Simulation summary

crystal & case & functional & remark & thermochemical threshold Eth(0 K) [eV] \\
\hline
the gas-phase dissociative ionization e⁻ + Cr(CO)4(NH3) → Cr(CO)4⁺ + NH3 + 2 e⁻ & - & B2GP-PLYP-D3(BJ)//ωB97X-D3(BJ) & not checked against measurements; a ground state's spin is unsure & 9.48 \\
gas-phase dissociative ionization e⁻ + Co(CO)2(NO)(thf) → Co(CO)2(thf)⁺ + NO + 2 e⁻ & thf: tetrahydrofuran & ωB97M-V//ωB97X-D3(BJ) & not checked against measurements; spin-contaminated & 7.17 \\
gas-phase ion-pair formation e⁻ + SbCl2(NEtMe) → SbCl(NEtMe)⁺ + Cl⁻ + e⁻ & - & ωB97M-V//ωB97X-D3(BJ) & not checked against measurements & 6.66 \\
gas-phase dissociative electron attachment e⁻ + AsMe2(OiPr) → AsMe(OiPr) + CH3⁻ & - & B2GP-PLYP-D3(BJ)//ωB97X-D3(BJ) & not checked against measurements & 2.65 \\
formation of the CO⁺/Mn(SiH3)(CO)4⁻ ion pair in electron collisions with free Mn(SiH3)(CO)5 molecules & - & B2GP-PLYP-D3(BJ)//ωB97X-D3(BJ) & not checked against measurements & 13.03 \\
the gas-phase dissociative ionization e⁻ + Sn(OEt)4 → Sn(OEt)3⁺ + OEt + 2 e⁻ & - & ωB97M-V//ωB97X-D3(BJ) & not checked against measurements; a structure keeps a stray imaginary mode & 10.40 \\
gas-phase dissociative electron attachment e⁻ + ScH(tBu)2 → ScH(tBu) + tBu⁻ & - & r2SCAN-D4//ωB97X-D3(BJ) & not checked against measurements & 2.66 \\
the gas-phase dissociative electron attachment e⁻ + Pt(NH2)(acac) → Pt(NH2) + acac⁻ & acac: acetylacetonato & PBE0-D3(BJ)//ωB97X-D3(BJ) & not checked against measurements & 0.84 \\
gas-phase dissociative ionization e⁻ + Ir(NMe2) → Ir + NMe2⁺ (rearranged) + 2 e⁻ & - & PBE0-D3(BJ)//ωB97X-D3(BJ) & not checked against measurements & 8.61 \\
the gas-phase dissociative electron attachment e⁻ + SeH(NiPr2) → Se(NiPr2) + H⁻ & - & CCSD(T)//ωB97X-D3(BJ) & not checked against measurements & 1.89 \\
the gas-phase dissociative electron attachment e⁻ + AsMe2(OtBu) → AsMe2⁻ + OtBu & - & r2SCAN-D4//ωB97X-D3(BJ) & not checked against measurements & 2.35 \\
gas-phase dissociative ionization e⁻ + Cr(CO)4(CNMe) → Cr(CO)4 + CNMe⁺ + 2 e⁻ & CNMe: methyl isocyanide & B2GP-PLYP-D3(BJ)//ωB97X-D3(BJ) & this method's mean absolute error is over its lab check's limit & 13.38 \\
gas-phase dissociative ionization e⁻ + Mo(vtms)(CO)5 → Mo(CO)5⁺ + SiMe3(vinyl) + 2 e⁻ & vtms: vinyltrimethylsilane & ωB97M-V//ωB97X-D3(BJ) & not checked against measurements; far from the other functionals & 9.11 \\
reaction WCl5(NiPr2)(g) + e⁻ → WCl5(g) + NiPr2⁻(g) & - & PBE0-D3(BJ)//ωB97X-D3(BJ) & not checked against measurements & 1.20 \\
the gas-phase dissociative electron attachment e⁻ + PdCp2 → PdCp⁻ (rearranged) + Cp & - & ωB97M-V//ωB97X-D3(BJ) & not checked against measurements; a ground state's spin is unsure & 1.11 \\
gas-phase ion-pair formation e⁻ + AsH(OiPr)2 → As(OiPr)2⁺ + H⁻ + e⁻ & - & CCSD(T)//ωB97X-D3(BJ) & not checked against measurements & 8.78 \\